## interstitial O near the interface of Al2O3 on Al0.25Ga0.75N(0001), 5.4 Å into the Al0.25Ga0.75N from interface 2, the N face, (000-1), of Al0.25Ga0.75N against Al2O3, bonded to 2 Al + 2 Ga at charge +2, bonded to 2 Al + 1 N at charge 0
HSE06 results
remark: one site in one model; a metastable level; includes a wider rearrangement of the stack; the defect moves or rebonds away from this site; this method missed its lab check; includes rebonding
optical (vertical) defect level for charge +1 → 0, referenced to the valence band edge of Al0.25Ga0.75N: 3.00 eV
ionic relaxation energy in charge state 0 after a vertical transition from charge state +1: 1.72 eV
configuration-coordinate difference ΔQ between the +1 and 0 charge states: 13.4 amu^½ Å

## N-on-O substitution near the SiO2/polar Al0.25Ga0.75N interfaces, Al0.25Ga0.75N(0001) metal face/a-SiO2 interface 1, 2.2 Å into the SiO2, at a site bonded to 2 Si
HSE06 results
remark: one site in one model; includes a wider rearrangement of the stack; this method missed its lab check; includes rebonding
optical (vertical) defect level for charge 0 → -1, referenced to the valence band edge of Al0.25Ga0.75N: 3.37 eV
ionic relaxation energy in charge state -1 after a vertical transition from charge state 0: 2.09 eV
optical (vertical) defect level for charge -1 → 0, referenced to the valence band edge of Al0.25Ga0.75N: 0.06 eV
ionic relaxation energy in charge state 0 after a vertical transition from charge state -1: 1.23 eV
configuration-coordinate difference ΔQ between the 0 and -1 charge states: 18.7 amu^½ Å